formula; space group; case; functional; remark; result
clean TiN(100); -; "surface Ti atom (bonded to 5 N, and to N of the adsorbate; 0.1 Å below the adsorbate-free surface's top heavy atom) beside intact adsorbed SiH3(NMe2), surface coverage 0.86 nm⁻²"; r2SCAN ΔSCF on r2SCAN+rVV10 geometries; its lab check passed, but had no case like this; "Ti 2p3/2 chemical shift referenced to the substrate's own Ti 2p3/2 line 0.03 eV; Ti 2p3/2 XPS shift due to initial-state effects, measured from the substrate's own peak 0.11 eV; ΔBE_final(Ti 2p3/2) vs. substrate peak -0.08 eV"
quartz (SiO2); P3221, No. 154; Na interstitial complexed with Al on the Si site, charge +1, spin 1/2, about C1 symmetry, nucleus: Si with 4 O at 1.60 to 1.62 Å, 3.57 Å from the atom with the most spin; DD-PBE0 on HSE06 geometries; HSE06, which gave the structure, may spread the hole too far; net spin within the atom's Voronoi cell -0.001 electrons
elementary step CHCHCCHCHCHCCO* + * → CHCHCCHCHCHC* + CO* on Rh(100); -; -; harmonic transition-state theory on optB88-vdW//rev-vdW-DF2; the same calculation in rev-vdW-DF2 missed its lab check on barriers; "log10(k1/s⁻¹), forward step, T = 200 °C 6.2; log10(k1/s⁻¹), forward step, T = 300 °C 7.5; log10(k1/s⁻¹), forward step, T = 400 °C 8.4; lg(k_rev/s⁻¹) at 300 °C, site-normalised, unit coverages 0.9"
MgO; Fm-3m; B on Mg's site next to Sc on Mg's site, charge +1, spin 1/2, about Cs symmetry, nucleus: Sc with 6 O at 2.04 to 2.19 Å, part of the defect, 3.45 Å from the atom with the most spin; DD-PBE0 on HSE06 geometries; -; net spin within the atom's Voronoi cell -0.001 electrons
amorphous In-Zn oxide (In:Zn = 1:1); -; "O atom (bonded to 3 In and 1 Zn; 2.93 Å from the defect) at an O vacancy with one H 2.3 Å away (charge -1; as H on metal; the missing O was bonded to 1 In and 3 Zn; the metals nearest to the vacant site are In at 1.5 Å, Zn at 1.7 Å, Zn at 1.9 Å, Zn at 2.4 Å and Zn at 3.4 Å)"; HSE06 on r2SCAN geometries; "such values missed their lab check; a learned potential made the glass; it may ionize in a larger cell; metals trap two of the electrons, and in HSE06 such forms are almost never as stable as charge +1"; ¹⁷O quadrupolar coupling constant C_Q 3.14 MHz
amorphous ternary oxide containing indium and zinc in a mole ratio of 2 to 1; -; "O atom (bonded to 2 In and 1 Zn; 3.20 Å from the defect) at two interstitial H from a split H2 (charge 0; as one H on metal and a hydroxyl; the metals nearest to either H are Zn at 1.7 Å, In at 2.1 Å, In at 2.6 Å, In at 2.8 Å and In at 2.9 Å)"; HSE06 on r2SCAN geometries; "such values missed their lab check; a learned potential made the glass"; ¹⁷O quadrupolar coupling constant C_Q 5.79 MHz
suspended 6-cation-layer-thick TiO2 membrane cut parallel to the (101) plane of anatase (I41/amd); -; 2×1 cell, bare, 1 Ge_Ti per 39 Å² cell, dopants in the second cation layer; r2SCAN+rVV10; not checked against measurements; "solution energy (taking up rutile GeO2 and giving off rutile TiO2) 0.346 eV per Ge; change in E_vac(dopant side) − E_vac(far side) due to doping -0.02 eV"
an N vacancy with added F near the interface of HfO2 on GaN(0001); -; 1.5 Å into the GaN from interface 1, the Ga face, (0001), of GaN against HfO2; HSE06 hybrid DFT; "one site in one model; the defect moves or rebonds away from this site; includes a wider rearrangement of the stack; not checked against measurements"; "passivation reaction energy relative to F2 molecules, with the Fermi level at GaN midgap (negative if exothermic) -3.10 eV; HF-based passivation reaction energy with 1/2 H2 by-product (negative if exothermic), Fermi energy at mid-gap of GaN -0.20 eV"
C (311) surface; Fd-3m, No. 227; 18.2 Å slab model cut between planes separated by 0.80 Å, positions optimized in a (1×1) cell, carbon site 2.03 Å deeper than the outermost atom; r2SCAN meta-GGA; -; "z − z_bulk (z along the outward surface normal) 0.01 Å; lateral atomic relaxation from the bulk-truncated position 0.00 Å; Bader charge 0.00 e; nearest-neighbour C-C distance 1.54 Å"
H_fcc/Ru(0001) at θ_H = 1; -; "C atom (in a molecule with no bond to the surface; bonded to 2 H, N and C; one of 2 alike) of intact adsorbed trimethyl(pyrrolidino)silane, surface coverage 0.99 nm⁻²"; r2SCAN ΔSCF on r2SCAN+rVV10 geometries; "its lab check passed, but had no case like this; the hole is probably overscreened in this small cell"; C 1s binding energy (referenced to the Fermi level, calibrated to one measured line) 284.98 eV
otherwise clean Si0.5Ge0.5(001)-(2×1) coherently strained to Si (−2.0% strain); -; "reaction SbH* → Sb* + H* (decomposition of an adsorbed fragment; the group's H moves to a surface Ge atom that is bonded to its site) bridging neighbouring atoms of two dimers in one row (Si and Si), 2.36 nm² surface cell"; transition-state theory on RPBE//r2SCAN+rVV10; "r2SCAN+rVV10 missed its lab check on barriers; one random arrangement of the alloy; the reference surface relaxed to a lower form"; "log10[k(400 °C)/s⁻¹] 8.2; log10[k(600 °C)/s⁻¹] 9.2; log10[k(800 °C)/s⁻¹] 9.9; log10[k(1000 °C)/s⁻¹] 10.3"
diffusion of subsurface H toward the Al-terminated θ-CuAl2(001) surface; -; hydrogen at 1.4 atoms per nm², moving from its lowest energy minimum at depths of 2.15 to 5 Å to its lowest at depths up to 2.15 Å; BEEF-vdW on rescaled rev-vdW-DF2 geometries; not checked against measurements; overall energy barrier without zero-point correction 0.30 eV
Sr single atom + V_Te(top) in free-standing 1H-MoTe2 monolayer; -; adsorbed state for incidence from below; r2SCAN+rVV10; this method missed its lab check; height above the mid-plane of the sheet -3.94 Å
Ir; Fm-3m, No. 225; (111) cleavage through a layer of substitutional Te on Ir sites, Te areal density 3.91 nm⁻², i.e. 1 per 4 in-plane primitive cells, uncharged cell, interlayer spacing 2.22 Å at the cut; r2SCAN+rVV10 on r2SCAN geometries; the same calculation in r2SCAN missed its lab check; "change in relaxed ideal work of fracture per Te atom (energy at the new surface minus that in the bulk, negative if embrittling) -3.36 eV; relative change in relaxed cleavage energy compared with the pristine crystal -35.7 %"
pristine Ta(110); -; "surface Ta atom (bonded to 10 Ta, and to Cl and Al of the adsorbate; 0.1 Å above the adsorbate-free surface's top heavy atom; one of 2 alike) beside the adsorbed product of the step AlCl3 → AlCl2* + Cl*, surface coverage 0.81 nm⁻²"; RPBE ΔSCF on r2SCAN+rVV10 geometries; "its lab check passed, but had no case like this; the product may have lower forms"; "Ta 4f7/2 binding energy (referenced to the Fermi level, calibrated to one measured line) 22.06 eV; Ta 4f7/2 chemical shift referenced to the substrate's own Ta 4f7/2 line 0.49 eV"
near-interface H interstitial in SiO2/Si(110); -; distance 4.4 Å into a-SiO2 from interface 1, bonding: 1 O (charge +1), 1 Si (charge -1), EF = VBM of Si, referenced to H2 molecules; HISS; "one site in one model; its depth differs with its charge; not checked against measurements"; ΔEf, charge state +1 0.55 eV